compound, symmetry, case, method, remark, result
c-silicon, -, "nearest-neighbor Pt_Si–Cᵢ pair, charge +1, spin 1/2, about Cs symmetry, nucleus: Si with 1 C at 1.81 Å and 3 Si at 2.34 to 2.39 Å, 1.81 Å from the atom with the most spin", hybrid DFT (HSE06), -, net spin within the atom's Voronoi cell 0.011 electrons; integrated s spin density inside the atomic PAW sphere -0.004 electrons; p-projected spin magnetization within the atom's PAW sphere -0.010 electrons; d-projected spin magnetization within the atom's PAW sphere 0.011 electrons
4H-silicon carbide, -, "Mn_Si, 4H polytype, charge 0, spin 3/2, on the hexagonal site of Si, about C3v symmetry, nucleus: Si with 4 C at 1.87 to 1.89 Å, 3.12 Å from the atom with the most spin, mean of 3 alike", hybrid DFT (HSE06), may be spin-contaminated, net spin within the atom's Voronoi cell 0.021 electrons; integrated s spin density inside the atomic PAW sphere 0.005 electrons; p-projected spin magnetization within the atom's PAW sphere 0.009 electrons; d-projected spin magnetization within the atom's PAW sphere 0.001 electrons
zinc-blende Si₀.₅Ge₀.₅, -, "V_Si, an ordered alloy, charge -2, spin 1, about C3v symmetry, nucleus: Si with 4 Ge at 2.40 to 2.41 Å, 2.41 Å from the atom with the most spin, mean of 3 alike", hybrid DFT (HSE06), the ground state is unsure, net spin within the atom's Voronoi cell 0.028 electrons; p-projected spin magnetization within the atom's PAW sphere 0.005 electrons; d-projected spin magnetization within the atom's PAW sphere 0.002 electrons
β-silicon nitride, P6₃/m, "nearest-neighbor B_Si–P_Si pair, charge +1, spin 1/2, about C1 symmetry, nucleus: P with 4 N at 1.65 to 1.67 Å, part of the defect, 4.1 Å from the atom with the most spin", PBEsol on HSE06 geometries, -, net spin within the atom's Voronoi cell -0.001 electrons